Within r2SCAN+D4, As3O3Br3 (space group P-31m) is found to have a magnetic moment per atom of 0.00 μB per atom.
rhombohedral Li₃BaCuSe₃ (space group R3m) was studied in r2SCAN+rVV10, where its magnetic moment per atom equals 0.00 μB per atom.
Within r2SCAN, tetragonal ScMoO₄ (space group I4₁/a) is found to have a magnetic moment per atom of 0.00 μB per atom.
Within r2SCAN, tetragonal KFe₂N₂ (space group I4/mmm) is found to have a magnetic moment per atom of 0.00 μB per atom.
orthorhombic ZnVSiO₄ (space group Cmcm) was studied in r2SCAN+U, where its magnetic moment per atom equals 0.00 μB per atom.
Within r2SCAN+U, monoclinic MnVF₅ (space group C2/m) is found to have a magnetic moment per atom of 0.00 μB per atom.
rhombohedral Bi₂Ge₂PoTe₄ (space group R3m) was studied in r2SCAN+D4, where its magnetic moment per atom equals 0.00 μB per atom.
Within r2SCAN+rVV10, trigonal Bi₃CuTe₄Br₂ (space group P31m) is found to have a magnetic moment per atom of 0.00 μB per atom.
Within r2SCAN+rVV10, MnS2O7 (space group C2) is found to have a magnetic moment per atom of 0.00 μB per atom.
Na5AuSb2 (space group R-3m) was studied in r2SCAN, where its magnetic moment per atom equals 0.00 μB per atom.
Within r2SCAN, tetragonal CsNaS (space group P4/nmm) is found to have a magnetic moment per atom of 0.00 μB per atom.
orthorhombic YAsS (space group Pnma) was studied in r2SCAN, where its magnetic moment per atom equals 0.00 μB per atom.
Within r2SCAN, tetragonal Ba₃SnRe₂O₉ (space group P4/mmm) is found to have a magnetic moment per atom of 0.00 μB per atom.
Within r2SCAN+rVV10, HgTe (space group Pm-3n) is found to have a magnetic moment per atom of 0.00 μB per atom.
Within PBE, monoclinic Ag₃AuTe₂ (space group P2₁) is found to have a magnetic moment per atom of 0.00 μB per atom.
Within PBE, rhombohedral Sr₂ThP₂ (space group R3̄m) is found to have a magnetic moment per atom of 0.00 μB per atom.
Within r2SCAN, orthorhombic Li₇MoTc₅O₂₄ (space group Pmn2₁) is found to have a magnetic moment per atom of 0.00 μB per atom.
MnO (space group C2/m) was studied in r2SCAN, where its magnetic moment per atom equals 0.00 μB per atom.
Within r2SCAN+rVV10, monoclinic CsGaSe₃ (space group P2₁/c) is found to have a magnetic moment per atom of 0.00 μB per atom.
Within r2SCAN+U, cubic Cs₂FeCl₆ (space group Fm3̄m) is found to have a magnetic moment per atom of 0.44 μB per atom.
Within r2SCAN, orthorhombic RbPuO₄ (space group Pmmm) is found to have a magnetic moment per atom of 0.00 μB per atom.
Within r2SCAN, cubic ZrMnCoRh (space group F4̄3m) is found to have a magnetic moment per atom of 1.28 μB per atom.
Within r2SCAN+D4, monoclinic SbAs₃TeS₅ (space group P2₁) is found to have a magnetic moment per atom of 0.00 μB per atom.
monoclinic RbFe(SO₄)₂ (space group C2/m) was studied in r2SCAN, where its magnetic moment per atom equals 0.00 μB per atom.
Within HSE06, tetragonal K₂BaO₂ (space group P4₂/nmc) is found to have a magnetic moment per atom of 0.00 μB per atom.
Within r2SCAN, ZrTeO4F2 (space group P1) is found to have a magnetic moment per atom of 0.00 μB per atom.
tetragonal Sc₂Rh₅CuB₂ (space group P4/mbm) was studied in r2SCAN, where its magnetic moment per atom equals 0.00 μB per atom.
AgFeOF2 (space group Ima2) was studied in r2SCAN+U, where its magnetic moment per atom equals 0.00 μB per atom.
Within r2SCAN, tetragonal NiRhP (space group P4/nmm) is found to have a magnetic moment per atom of 0.00 μB per atom.
triclinic SrZnSi₂O₆ (space group P1) was studied in PBE, where its magnetic moment per atom equals 0.00 μB per atom.
trigonal Lu₃SeI₇ (space group P3m1) was studied in rev-vdW-DF2, where its magnetic moment per atom equals 0.00 μB per atom.
tetragonal Th₂SbON (space group I4̄m2) was studied in r2SCAN+D4, where its magnetic moment per atom equals 0.00 μB per atom.